Relaxed structures from a DFT study of C on Sb's site at the Sb core of the 90° Shockley partial in GaSb (F-43m)

They can include metastable forms and reference structures, such as a clean host or a free molecule. Learned potentials proposed many of the starting structures, and made any amorphous part.

The defect in the dipole's cell (CGa288Sb287, charge -1), relaxed in r2SCAN:
576
Lattice="21.2393 -21.3152 0.0118 23.7565 21.3152 -0.032 0 0 17.3492" pbc="T T T"
Sb 22.117 -18.206 0.014
Ga 24.594 -17.304 0.011
Sb 16.97 -14.642 0.009
Sb 24.493 -14.644 0.008
Ga 19.478 -13.751 0.012
Ga 26.962 -13.702 0.001
Sb 11.88 -11.101 0.018
Sb 19.443 -11.088 0.009
Sb 26.94 -11.055 -0.002
Ga 21.953 -10.205 0.005
Sb 21.987 -7.544 0.006
Ga 24.496 -6.653 0.002
Ga 9.303 -6.624 0.017
Ga 16.985 -6.646 0
Ga 31.977 -6.597 0.01
Sb 39.186 -4.093 -0.001
Sb 9.21 -3.958 0.019
Sb 24.617 -3.992 0.001
Sb 32.128 -3.923 0.009
Ga 4.141 -3.106 0.018
Ga 19.661 -3.105 0
Ga 27.129 -3.095 -0.006
Sb 20.019 -0.457 0.001
Sb 41.304 -0.479 -0.009
Ga 1.208 0.447 0.036
Sb 22.859 3.105 -0.004
Sb 38.361 3.058 0
Sb 15.517 3.237 -0.002
Ga 25.385 4.008 -0.005
Ga 40.847 4.015 -0.012
Ga 17.996 4.061 0
Sb 33.099 6.59 0.026
Sb 18.064 6.695 0.006
Sb 25.502 6.666 -0.004
Ga 28.027 7.542 0
Ga 35.623 7.518 -0.01
Ga 20.55 7.569 -0.003
Sb 13.123 10.189 -0.016
Sb 20.571 10.215 0.003
Sb 28.064 10.206 -0.002
Ga 15.603 11.062 0.028
Ga 23.059 11.109 -0.008
Ga 30.584 11.085 0.013
Sb 23.017 13.765 -0.009
Sb 30.556 13.758 -0.004
Ga 18.045 14.587 -0.004
Ga 25.51 14.654 -0.011
Sb 25.401 17.312 -0.017
Ga 20.381 18.178 -0.003
Sb 3.756 -0.45 0.1
Ga 8.594 0.43 0.079
Ga 33.103 3.898 0.071
Sb 15.575 13.698 0.075
Ga 34.585 -2.729 0.308
Ga 14.952 0.676 0.341
C 35.077 -0.746 0.684
Ga 12.66 0.663 1.338
Sb 37.204 -0.652 1.736
Sb 13.229 -3.861 2.003
Sb 31.253 -0.534 2.044
Ga 33.867 0.179 2.021
Sb 11.878 3.156 2.022
Sb 30.626 -11.09 2.142
Ga 13.174 -6.551 2.094
Ga 30.828 -3.168 2.149
Ga 37.917 -3.2 2.138
Ga 15.861 -3.044 2.142
Ga 26.298 0.457 2.091
Ga 42.48 0.465 2.147
Sb 26.646 3.104 2.149
Ga 36.923 3.857 2.136
Ga 29.222 3.957 2.148
Ga 7.027 4.057 2.121
Ga 14.288 4.152 2.132
Sb 36.885 6.565 2.146
Ga 9.415 7.597 2.094
Ga 24.112 18.193 2.15
Sb 18.384 -18.196 2.178
Ga 20.872 -17.295 2.183
Sb 20.749 -14.642 2.176
Sb 28.188 -14.619 2.152
Ga 15.653 -13.799 2.177
Ga 23.243 -13.754 2.173
Sb 15.651 -11.11 2.17
Sb 23.204 -11.099 2.169
Ga 33.122 -10.272 2.155
Ga 10.623 -10.17 2.192
Ga 18.175 -10.209 2.18
Ga 25.694 -10.198 2.169
Sb 33.103 -7.646 2.157
Sb 10.635 -7.47 2.18
Sb 18.215 -7.534 2.187
Sb 25.726 -7.548 2.165
Ga 20.744 -6.656 2.178
Ga 28.222 -6.667 2.154
Sb 5.452 -3.973 2.197
Sb 20.872 -3.992 2.184
Sb 28.328 -4.016 2.151
Ga 23.402 -3.092 2.168
Ga 7.959 -3.023 2.232
Sb 16.417 -0.428 2.244
Sb 23.744 -0.443 2.152
Ga 18.911 0.449 2.204
Sb 34.346 2.868 2.217
Sb 4.591 3.101 2.17
Sb 19.15 3.107 2.173
Ga 21.649 4.002 2.169
Sb 29.301 6.633 2.159
Sb 21.763 6.658 2.166
Sb 14.35 6.762 2.168
Ga 31.85 7.484 2.208
Ga 16.843 7.572 2.176
Ga 24.263 7.561 2.165
Sb 16.848 10.206 2.192
Sb 24.303 10.221 2.166
Sb 31.872 10.184 2.181
Ga 19.326 11.094 2.173
Ga 26.81 11.111 2.165
Sb 19.283 13.739 2.174
Sb 26.785 13.775 2.162
Ga 21.757 14.637 2.163
Ga 29.294 14.675 2.168
Sb 21.644 17.288 2.156
Sb 23.75 20.85 2.16
Ga 35.557 -6.758 2.25
Ga 5.071 0.455 2.251
Sb 35.492 -4.123 2.36
Sb 7.665 -0.359 2.415
Sb 12.668 -0.378 3.872
Ga 38.494 0.398 4.08
Ga 12.08 -2.975 4.226
Sb 41.141 -0.46 4.217
Ga 30 0.422 4.177
Ga 10.671 4.112 4.22
Sb 10.655 6.742 4.248
Sb 16.959 -14.667 4.339
Sb 24.479 -14.655 4.343
Ga 19.472 -13.77 4.342
Ga 26.958 -13.763 4.336
Sb 19.446 -11.106 4.34
Sb 26.909 -11.117 4.334
Ga 14.392 -10.166 4.328
Ga 21.956 -10.216 4.338
Ga 29.39 -10.243 4.32
Sb 21.998 -7.555 4.337
Sb 29.39 -7.612 4.328
Sb 14.411 -7.469 4.303
Ga 31.888 -6.829 4.334
Ga 24.503 -6.652 4.332
Sb 31.903 -4.218 4.322
Sb 24.634 -3.995 4.325
Sb 39.175 -4.021 4.325
Ga 19.628 -3.082 4.349
Ga 27.145 -3.099 4.314
Sb 27.476 -0.452 4.265
Ga 1.23 0.456 4.327
Sb 30.466 3.045 4.332
Sb 15.436 3.104 4.277
Sb 22.876 3.106 4.333
Sb 38.289 3.066 4.291
Sb 8.204 3.23 4.324
Ga 17.923 3.991 4.335
Ga 25.406 4.003 4.321
Ga 40.815 3.981 4.299
Sb 18.032 6.646 4.342
Sb 25.519 6.668 4.327
Ga 20.523 7.536 4.334
Ga 35.628 7.489 4.326
Ga 13.126 7.613 4.333
Ga 28.046 7.552 4.323
Sb 13.115 10.238 4.337
Sb 20.556 10.188 4.334
Sb 28.09 10.227 4.328
Ga 23.043 11.093 4.335
Ga 30.616 11.131 4.338
Sb 23.005 13.749 4.332
Sb 30.621 13.823 4.33
Ga 18.029 14.641 4.329
Ga 25.496 14.639 4.327
Sb 25.379 17.295 4.32
Ga 20.382 18.218 4.302
Sb 22.124 -18.204 4.35
Ga 24.599 -17.305 4.352
Sb 11.882 -11.121 4.351
Ga 16.959 -6.608 4.353
Ga 9.387 -6.503 4.358
Sb 17.051 -3.934 4.363
Sb 9.411 -3.791 4.36
Ga 4.108 -3.121 4.353
Sb 3.743 -0.461 4.353
Sb 20.002 -0.435 4.425
Ga 15.155 0.431 4.392
Ga 22.558 0.454 4.36
Ga 33.111 3.775 4.414
Sb 33.118 6.507 4.374
Ga 15.608 11.074 4.358
Sb 15.578 13.706 4.389
Ga 34.309 -3.252 4.573
Ga 8.781 0.661 4.691
Sb 33.873 -0.647 4.887
Ga 11.066 0.65 5.695
Sb 31.26 -0.662 6.222
Sb 37.663 -0.504 6.418
Ga 42.438 0.449 6.401
Sb 11.817 3.142 6.369
Ga 9.426 7.578 6.439
Sb 18.345 -18.208 6.507
Ga 20.845 -17.313 6.514
Sb 20.734 -14.655 6.516
Sb 28.186 -14.613 6.52
Ga 15.697 -13.755 6.508
Ga 23.231 -13.768 6.514
Sb 15.673 -11.08 6.493
Sb 23.191 -11.11 6.511
Sb 30.63 -11.101 6.486
Ga 10.625 -10.18 6.519
Ga 18.195 -10.2 6.506
Ga 25.682 -10.214 6.501
Ga 33.115 -10.242 6.522
Sb 25.708 -7.563 6.504
Sb 33.108 -7.619 6.531
Sb 10.634 -7.48 6.522
Sb 18.235 -7.535 6.501
Ga 20.761 -6.655 6.503
Ga 28.203 -6.697 6.498
Ga 13.169 -6.557 6.493
Sb 28.282 -4.051 6.497
Sb 5.425 -4.01 6.512
Sb 20.895 -3.996 6.498
Sb 13.217 -3.863 6.483
Ga 30.777 -3.25 6.468
Ga 37.952 -3.163 6.509
Ga 7.919 -3.051 6.508
Ga 23.427 -3.097 6.496
Sb 23.803 -0.451 6.502
Ga 26.332 0.464 6.464
Sb 4.59 3.113 6.511
Sb 19.126 3.099 6.508
Sb 26.643 3.113 6.493
Ga 14.302 4.011 6.46
Ga 21.641 3.989 6.496
Ga 29.2 3.982 6.481
Ga 37.024 3.96 6.51
Ga 7.038 4.067 6.521
Sb 29.295 6.649 6.496
Sb 36.946 6.636 6.494
Sb 14.326 6.662 6.481
Sb 21.757 6.65 6.501
Ga 16.809 7.546 6.506
Ga 24.263 7.545 6.496
Ga 31.845 7.489 6.515
Sb 16.829 10.191 6.526
Sb 24.299 10.206 6.499
Sb 31.871 10.186 6.504
Ga 19.314 11.078 6.495
Ga 26.807 11.091 6.496
Sb 19.277 13.726 6.483
Sb 26.772 13.754 6.494
Ga 29.28 14.643 6.494
Ga 21.746 14.65 6.492
Sb 21.631 17.309 6.479
Ga 24.107 18.207 6.482
Sb 23.763 20.867 6.453
Ga 35.593 -6.789 6.59
Ga 15.813 -3.004 6.555
Sb 7.325 -0.435 6.615
Ga 4.842 0.449 6.561
Ga 18.683 0.456 6.581
Sb 34.518 3.01 6.641
Sb 35.56 -4.168 6.675
Sb 16.077 -0.343 6.738
Ga 35.212 0.421 6.905
Sb 11.065 -0.412 8.206
Ga 30.216 0.431 8.531
Ga 38.897 0.441 8.541
Sb 14.448 -7.519 8.638
Ga 11.708 -3.006 8.553
Sb 27.606 -0.459 8.589
Sb 41.374 -0.468 8.631
Ga 22.553 0.455 8.642
Sb 30.493 3.079 8.636
Ga 10.684 4.089 8.558
Sb 10.646 6.716 8.607
Ga 13.129 7.563 8.649
Sb 22.106 -18.21 8.687
Ga 24.584 -17.313 8.686
Sb 24.483 -14.655 8.683
Sb 16.97 -14.641 8.684
Ga 19.479 -13.752 8.687
Ga 26.95 -13.719 8.676
Sb 11.884 -11.107 8.693
Sb 19.445 -11.088 8.683
Sb 26.919 -11.077 8.674
Ga 14.406 -10.199 8.667
Ga 21.955 -10.205 8.68
Ga 29.411 -10.205 8.654
Sb 29.43 -7.56 8.669
Sb 21.991 -7.543 8.68
Ga 24.501 -6.652 8.676
Ga 31.92 -6.694 8.694
Ga 9.303 -6.628 8.691
Ga 16.987 -6.646 8.673
Sb 39.196 -4.099 8.654
Sb 9.209 -3.961 8.694
Sb 17.113 -3.984 8.667
Sb 24.63 -3.991 8.673
Sb 31.969 -4.046 8.695
Ga 4.136 -3.105 8.691
Ga 19.667 -3.105 8.671
Ga 27.147 -3.095 8.666
Sb 20.03 -0.457 8.668
Ga 1.191 0.443 8.709
Sb 8.266 3.108 8.659
Sb 22.867 3.104 8.666
Sb 38.341 3.063 8.674
Sb 15.516 3.24 8.672
Ga 25.397 4.003 8.662
Ga 40.836 4.013 8.663
Ga 17.993 4.071 8.674
Sb 33.109 6.58 8.7
Sb 18.058 6.707 8.68
Sb 25.508 6.662 8.668
Ga 28.035 7.534 8.669
Ga 35.634 7.509 8.666
Ga 20.546 7.574 8.667
Sb 13.122 10.189 8.659
Sb 20.565 10.221 8.669
Sb 28.067 10.2 8.67
Ga 15.605 11.059 8.707
Ga 23.054 11.113 8.665
Ga 30.593 11.065 8.682
Sb 30.559 13.744 8.669
Sb 23.01 13.769 8.662
Ga 18.047 14.578 8.659
Ga 25.505 14.656 8.661
Sb 25.394 17.314 8.653
Ga 20.39 18.181 8.661
Sb 3.744 -0.451 8.772
Ga 8.59 0.428 8.755
Ga 33.092 3.885 8.755
Sb 15.575 13.692 8.755
Ga 34.468 -3.263 8.896
Ga 14.95 0.679 9.014
Sb 34.967 -0.683 9.376
Ga 12.659 0.664 10.012
Sb 37.61 -0.661 10.575
Sb 13.23 -3.862 10.676
Sb 11.878 3.157 10.697
Sb 28.187 -14.622 10.827
Ga 23.239 -13.758 10.849
Sb 15.652 -11.111 10.847
Sb 23.201 -11.101 10.846
Sb 30.626 -11.094 10.819
Ga 33.125 -10.275 10.836
Ga 25.691 -10.202 10.847
Sb 33.114 -7.651 10.845
Sb 25.72 -7.55 10.844
Ga 28.216 -6.67 10.838
Ga 13.174 -6.553 10.769
Sb 28.318 -4.015 10.841
Ga 37.989 -3.275 10.844
Ga 23.407 -3.093 10.839
Ga 15.863 -3.044 10.814
Sb 31.151 -0.506 10.818
Sb 23.746 -0.443 10.816
Ga 26.303 0.456 10.751
Ga 42.474 0.466 10.838
Sb 4.589 3.1 10.844
Sb 19.151 3.109 10.841
Sb 26.65 3.102 10.823
Ga 36.932 3.85 10.848
Ga 21.651 4.003 10.837
Ga 29.226 3.957 10.834
Ga 7.026 4.054 10.795
Ga 14.288 4.153 10.807
Sb 29.303 6.631 10.835
Sb 36.885 6.561 10.833
Sb 21.763 6.661 10.835
Sb 14.35 6.764 10.844
Ga 9.414 7.594 10.77
Ga 24.265 7.56 10.835
Sb 24.301 10.221 10.836
Ga 19.326 11.091 10.845
Ga 26.809 11.11 10.835
Sb 19.283 13.734 10.844
Sb 26.781 13.775 10.833
Ga 21.755 14.639 10.838
Ga 29.293 14.672 10.837
Sb 21.643 17.291 10.829
Ga 24.11 18.193 10.825
Sb 23.745 20.85 10.844
Sb 18.372 -18.195 10.859
Ga 20.864 -17.299 10.86
Sb 20.746 -14.645 10.853
Ga 15.654 -13.801 10.856
Ga 10.625 -10.176 10.869
Ga 18.176 -10.209 10.855
Sb 10.635 -7.474 10.854
Sb 18.216 -7.535 10.861
Ga 20.745 -6.656 10.851
Sb 5.447 -3.975 10.868
Sb 20.876 -3.992 10.856
Ga 30.817 -3.16 10.88
Ga 7.955 -3.024 10.905
Sb 16.419 -0.428 10.913
Ga 5.058 0.453 10.927
Ga 18.915 0.451 10.868
Ga 31.857 7.466 10.894
Ga 16.841 7.58 10.856
Sb 16.844 10.215 10.879
Sb 31.876 10.172 10.859
Ga 35.586 -6.794 10.969
Sb 34.302 2.99 10.996
Sb 35.544 -4.168 11.1
Sb 7.656 -0.36 11.09
Ga 33.603 0.416 11.38
Sb 12.672 -0.379 12.545
Ga 12.08 -2.975 12.899
Sb 41.164 -0.466 12.941
Ga 29.872 0.448 12.903
Ga 38.564 0.442 12.889
Sb 15.438 3.103 12.949
Ga 10.671 4.112 12.896
Sb 10.655 6.742 12.925
Sb 22.122 -18.206 13.026
Ga 24.598 -17.306 13.026
Sb 16.961 -14.661 13.021
Sb 24.479 -14.656 13.018
Ga 19.474 -13.767 13.021
Ga 26.957 -13.764 13.011
Sb 11.881 -11.122 13.031
Sb 19.445 -11.105 13.017
Sb 26.909 -11.119 13.01
Ga 14.391 -10.167 13.006
Ga 21.955 -10.217 13.015
Ga 29.39 -10.244 12.995
Sb 21.993 -7.557 13.014
Sb 29.388 -7.613 13.007
Sb 14.411 -7.47 12.978
Ga 31.887 -6.831 13.015
Ga 24.497 -6.656 13.011
Ga 16.958 -6.609 13.027
Ga 9.387 -6.502 13.03
Sb 31.898 -4.22 13.031
Sb 39.214 -4.077 13.031
Sb 24.62 -4 13.006
Sb 17.05 -3.935 13.035
Sb 9.41 -3.79 13.032
Ga 4.105 -3.122 13.028
Ga 19.627 -3.082 13.02
Ga 27.129 -3.108 13.006
Sb 3.734 -0.462 13.034
Sb 27.389 -0.455 12.97
Ga 1.218 0.453 13.018
Ga 22.552 0.455 13.026
Sb 22.874 3.107 13.003
Sb 30.448 3.053 13.037
Sb 38.297 3.089 13.011
Sb 8.204 3.23 12.998
Ga 17.925 3.989 13.006
Ga 25.403 4.003 12.994
Ga 40.823 3.992 12.99
Sb 18.034 6.644 13.015
Sb 25.518 6.668 12.998
Ga 20.525 7.535 13.006
Ga 35.624 7.487 13.017
Ga 13.127 7.611 13.011
Ga 28.044 7.553 13
Sb 13.117 10.235 13.018
Sb 20.556 10.188 13.009
Sb 28.088 10.228 13
Ga 23.043 11.093 13.008
Ga 30.614 11.133 13.01
Sb 23.004 13.749 13.006
Sb 30.62 13.825 13.001
Ga 18.046 14.597 13.021
Ga 25.495 14.639 13.001
Sb 25.375 17.296 12.997
Ga 20.396 18.205 12.993
Sb 19.998 -0.435 13.092
Ga 15.159 0.43 13.063
Sb 33.104 6.533 13.104
Ga 15.608 11.074 13.06
Sb 15.581 13.707 13.122
Ga 33.097 3.81 13.221
Ga 34.297 -3.245 13.287
Ga 8.782 0.66 13.363
Sb 33.841 -0.669 13.916
Ga 11.068 0.65 14.365
Sb 31.127 -0.672 14.925
Sb 11.817 3.141 15.043
Sb 37.6 -0.542 15.132
Ga 42.425 0.44 15.126
Ga 14.303 4.007 15.135
Ga 9.429 7.586 15.116
Sb 18.354 -18.211 15.191
Ga 20.851 -17.314 15.192
Sb 20.736 -14.656 15.192
Sb 28.19 -14.607 15.195
Ga 15.679 -13.771 15.187
Ga 23.232 -13.769 15.19
Sb 15.665 -11.092 15.169
Sb 23.192 -11.112 15.187
Sb 30.637 -11.089 15.162
Ga 10.623 -10.173 15.196
Ga 18.187 -10.207 15.182
Ga 25.682 -10.217 15.178
Ga 33.123 -10.229 15.2
Sb 25.704 -7.568 15.182
Sb 33.121 -7.601 15.21
Sb 10.633 -7.475 15.196
Sb 18.228 -7.541 15.177
Ga 20.753 -6.659 15.179
Ga 28.197 -6.704 15.179
Ga 13.169 -6.555 15.167
Sb 28.268 -4.065 15.184
Sb 5.425 -4.008 15.185
Sb 20.882 -4 15.174
Sb 13.218 -3.862 15.156
Ga 30.76 -3.271 15.191
Ga 37.97 -3.183 15.182
Ga 7.92 -3.051 15.181
Ga 23.411 -3.1 15.175
Ga 15.814 -3.004 15.228
Sb 23.761 -0.452 15.186
Ga 4.846 0.451 15.235
Ga 26.271 0.475 15.166
Sb 4.593 3.115 15.185
Sb 19.127 3.096 15.18
Sb 26.625 3.119 15.176
Ga 36.982 3.924 15.224
Ga 21.64 3.988 15.17
Ga 29.181 3.992 15.178
Ga 7.04 4.071 15.195
Sb 21.757 6.65 15.175
Sb 36.926 6.609 15.18
Sb 14.328 6.657 15.157
Sb 29.285 6.659 15.179
Ga 16.814 7.534 15.184
Ga 24.262 7.545 15.169
Ga 31.825 7.528 15.216
Sb 16.837 10.177 15.211
Sb 24.299 10.205 15.172
Sb 31.862 10.213 15.188
Ga 19.321 11.067 15.18
Ga 26.806 11.092 15.17
Sb 19.288 13.712 15.181
Sb 26.772 13.755 15.167
Ga 21.752 14.645 15.173
Ga 29.28 14.646 15.166
Sb 21.639 17.304 15.17
Ga 24.111 18.206 15.168
Sb 23.754 20.866 15.153
Ga 35.581 -6.7 15.304
Sb 7.329 -0.435 15.288
Ga 18.684 0.453 15.255
Sb 16.078 -0.344 15.412
Sb 34.526 2.844 15.42
Sb 35.537 -4.053 15.454
Ga 35.205 0.171 16.165
Sb 11.068 -0.411 16.878
Ga 11.71 -3.004 17.227
Ga 30.153 0.427 17.21
Ga 38.801 0.413 17.25
Ga 10.685 4.09 17.231
Ga 14.403 -10.197 17.341
Ga 29.435 -10.164 17.327
Sb 14.446 -7.518 17.313
Sb 29.477 -7.509 17.341
Sb 17.109 -3.984 17.343
Sb 27.561 -0.455 17.27
Ga 22.536 0.456 17.333
Sb 8.267 3.109 17.333
Sb 30.491 3.076 17.311
Sb 10.647 6.717 17.281
Ga 13.131 7.562 17.322
